{"compound": "NbCo₂Ir", "space_group": "P4/mmm", "method": "r2SCAN", "total magnetic moment per atom [μ_B/atom]": 0.41}
{"compound": "Fe2RuZnC", "space_group": "P4/mmm", "method": "r2SCAN", "shear modulus [GPa]": 95.9, "Young's modulus E [GPa]": 247, "ν": 0.29, "crystallographic density Dx [g/cm3]": 8.24, "bulk modulus under hydrostatic loading [GPa]": 190, "A^U": 0.73}